DFT results

reduced-density amorphous InGaZnO4 (ρ = 5.53 g cm⁻³), O atom (bonded to 2 Ga and 1 Zn; 2.87 Å from the defect) at an O vacancy holding one H (charge -1; as H on metal; the missing O was bonded to 1 In and 2 Ga; nearest metals Ga at 1.6 Å, In at 2.3 Å, Ga at 2.6 Å, Zn at 3.5 Å and Ga at 3.5 Å) by LAK on r²SCAN geometries (remark: such values missed their lab check; a learned potential made the glass; metals trap two of the electrons, and in HSE06 such forms are almost never as stable as charge +1; includes a lasting rearrangement of the glass) → NQCC C_Q for ¹⁷O 4.90 MHz